Simulation summary

According to a collision-limit estimate on CCSD(T)//PBE0-D3(BJ), the gas-phase reaction Ir(CO)4 → Ir(CO)3 + CO (remark: not checked against measurements) has a maximum possible log10 k∞ at 200 °C, k∞ in s⁻¹ of 5.7, a maximum possible log10 k∞ at 300 °C, k∞ in s⁻¹ of 7.9 and a maximum possible log10 k∞ at 400 °C, k∞ in s⁻¹ of 9.5.
According to a collision-limit estimate on CCSD(T)//PBE0-D3(BJ), the gas-phase reaction WOF4 → WF4 + O (remark: not checked against measurements) has a maximum possible log10 k∞ at 200 °C, k∞ in s⁻¹ of -58.2, a maximum possible log10 k∞ at 300 °C, k∞ in s⁻¹ of -44.9 and a maximum possible log10 k∞ at 400 °C, k∞ in s⁻¹ of -35.6.
At the a collision-limit estimate on CCSD(T)//PBE0-D3(BJ) level, the gas-phase reaction Zr(NMe2)3(OCH2CF3) → Zr(NMe2)3 + OCH2CF3 (remark: not checked against measurements) shows a maximum possible log10 k∞ at 200 °C, k∞ in s⁻¹ of -36.5, a maximum possible log10 k∞ at 300 °C, k∞ in s⁻¹ of -26.6 and a maximum possible log10 k∞ at 400 °C, k∞ in s⁻¹ of -19.7.
According to a collision-limit estimate on ωB97M-V//PBE0-D3(BJ), the gas-phase reaction Hf(NMe2)2 → Hf(NMe2) + NMe2 (remark: not checked against measurements) has a maximum possible log10 k∞ at 200 °C, k∞ in s⁻¹ of -22.6, a maximum possible log10 k∞ at 300 °C, k∞ in s⁻¹ of -15.2 and a maximum possible log10 k∞ at 400 °C, k∞ in s⁻¹ of -10.1.
At the a collision-limit estimate on ωB97M(2)//PBE0-D3(BJ) level, the gas-phase reaction Ga(NEtMe)3 → Ga(NEtMe)2 + NEtMe (remark: not checked against measurements) shows a maximum possible log10 k∞ at 200 °C, k∞ in s⁻¹ of -13.8, a maximum possible log10 k∞ at 300 °C, k∞ in s⁻¹ of -7.8 and a maximum possible log10 k∞ at 400 °C, k∞ in s⁻¹ of -3.6.
At the a collision-limit estimate on CCSD(T)//PBE0-D3(BJ) level, the gas-phase reaction [AgH]2 → 2 AgH (remark: not checked against measurements) shows a maximum possible log10 k∞ at 200 °C, k∞ in s⁻¹ of 3.3, a maximum possible log10 k∞ at 300 °C, k∞ in s⁻¹ of 5.3 and a maximum possible log10 k∞ at 400 °C, k∞ in s⁻¹ of 6.7.
At the a collision-limit estimate on PBE0-D3(BJ) level, the gas-phase reaction BMe2(SiMe3) → BMe2 + SiMe3 (remark: not checked against measurements) shows a maximum possible log10 k∞ at 200 °C, k∞ in s⁻¹ of -18.4, a maximum possible log10 k∞ at 300 °C, k∞ in s⁻¹ of -11.9 and a maximum possible log10 k∞ at 400 °C, k∞ in s⁻¹ of -7.4.
At the a collision-limit estimate on ωB97M(2)//PBE0-D3(BJ) level, the gas-phase reaction AlCl2(SMe) → AlCl2 + SMe (remark: not checked against measurements) shows a maximum possible log10 k∞ at 200 °C, k∞ in s⁻¹ of -22.2, a maximum possible log10 k∞ at 300 °C, k∞ in s⁻¹ of -15.1 and a maximum possible log10 k∞ at 400 °C, k∞ in s⁻¹ of -10.1.